DFT results

Formula, Space group, Functional, Result
CsCl-type CsF, No. 221, r2SCAN meta-GGA, electron density of states mass 1.1 m_e; effective density of conduction states at 300 K 3.1e+19 per cm³; distance to the next conduction band 0.00 eV; hole mass 5.2 m_e; hole density of states mass 13 m_e; effective density of valence states at 300 K 1.1e+21 per cm³
Rb2U3PuO12, No. 166, r2SCAN meta-GGA, electron density of states mass 12 m_e; effective density of conduction states at 300 K 1.1e+21 per cm³; distance to the next conduction band of its spin 0.01 eV; distance to the conduction bottom of the other spin 0.01 eV; hole density of states mass 17 m_e; effective density of valence states at 300 K 1.7e+21 per cm³
K2TmPuO6, No. 225, r2SCAN meta-GGA, electron density of states mass 21 m_e; effective density of conduction states at 300 K 2.4e+21 per cm³; distance to the next conduction band of its spin 0.00 eV; hole mass 5.8 m_e; hole density of states mass 29 m_e; effective density of valence states at 300 K 3.9e+21 per cm³
wurtzite-derived Mg2SbN3, No. 36, r2SCAN meta-GGA, electron density of states mass 0.24 m_e; effective density of conduction states at 300 K 2.9e+18 per cm³; distance to the next conduction band 2.34 eV; hole mass 1.1 m_e; hole density of states mass 2.2 m_e; effective density of valence states at 300 K 8e+19 per cm³
WTeBr9, No. 11, r2SCAN+U+rVV10, electron density of states mass 3.9 m_e; effective density of conduction states at 300 K 2e+20 per cm³; distance to the next conduction band of its spin 0.00 eV; hole mass 2.3 m_e; hole density of states mass 2.2 m_e; effective density of valence states at 300 K 8.4e+19 per cm³
CsCuCdO2, P2/c, r2SCAN meta-GGA, electron density of states mass 0.95 m_e; effective density of conduction states at 300 K 2.3e+19 per cm³; distance to the next conduction band 1.01 eV; hole mass 2.6 m_e; hole density of states mass 3.1 m_e; effective density of valence states at 300 K 1.4e+20 per cm³
ZnNpBr6, P-31m, r2SCAN+rVV10, electron density of states mass 15 m_e; effective density of conduction states at 300 K 1.5e+21 per cm³; distance to the next conduction band of its spin 0.17 eV; hole mass 6.0 m_e; hole density of states mass 6.9 m_e; effective density of valence states at 300 K 4.5e+20 per cm³
NH4TlCl4, No. 88, r2SCAN+rVV10, electron density of states mass 0.76 m_e; effective density of conduction states at 300 K 1.7e+19 per cm³; distance to the next conduction band 0.60 eV; hole mass 5.9 m_e; hole density of states mass 10 m_e; effective density of valence states at 300 K 8.4e+20 per cm³